CuGaSnSe4 [I-4], Ge substituting for Ga, 1 in 5; r²SCAN; a: 5.571 Å; c lattice constant: 11.31 Å; mean dopant-site bond length (CN = 4): 2.409 Å; ΔV/V (per-atom volumes): -0.349 %
RuPtAl2 [P4/mmm], Ni substituting for Pt, 1 in 8; r²SCAN; density of states within about 0.4 eV of the Fermi energy: 0.178 states/eV per atom
lanthanum lutetium oxide (LaLuO3) [#148], (10-11) facet, 9.6 Å thick film; HSE06; mean nearest-neighbour distance: 2.172 Å; film thickness (nucleus to nucleus): 8.915 Å; shortest interatomic distance: 2.089 Å
Ag2Zn2TeO6 [#12]; r²SCAN; theoretical direct band gap: 1.226 eV
LaYNiCu [#38]; PBEsol; Debye temperature (elastic): 204.0 K
Ba2Cd [I4/mmm], (110) surface, 14.8 Å film; r²SCAN; WF: 2.48 eV
CdHg2ZnS4 [I-42m], B substituting for Zn, 1 in 4; r2SCAN+SOC; ΔE_sub: 2.54 eV
Mn2IrSi [F-43m], As substituting for Si, 1 in 8; PBEsol+DMFT; maximum long-time d-shell magnetic moment in the paramagnetic phase: 3.083 Bohr magnetons; max. d-shell μ_inst: 3.329 Bohr magnetons
Sc6PtTe2 [#189], (10-10) facet, 20.1 Å thick film; PET-MAD-S 1.6 (machine-learned potential); surface energy σ: 0.91 J m-2
KAuC2 [P4/mmm]; PBEsol; theoretical direct band gap: 1.933 eV
In4Ga3AlAs8 [Pm], neutral As vacancy (site 7 of 8), 32-atom cell; HSE06; theoretical electronic gap between occupied and empty levels: 0.000 eV
Au3Ag7Zn [P3], Li substituting for Au, 1 in 9; PET-OMAD-S (machine-learned potential); ΔE_sub: -0.56 eV
Mg2AgGaSe4 [#121], cadmium atom occupying a silver lattice site (CdAg), site fraction 1/8; HSE06; theoretical largest spacing between adjacent energy levels near the Fermi level: 2.284 eV; theoretical electronic gap between occupied and empty levels: 0.000 eV
Ni8Zn3Hg3Ge2 [Amm2]; HSE06; density of states within about 0.4 eV of the Fermi energy: 0.354 states/eV per atom
Sr3Cu2Ga7 [#12], nickel atom occupying a copper lattice site (NiCu), site fraction 1/6; r²SCAN; ΔE_sub: -0.18 eV
IrCoAl2 [#123], (110) facet, 10.3 Å thick film; SevenNet-0 (machine-learned potential); surface energy σ: 2.05 J m-2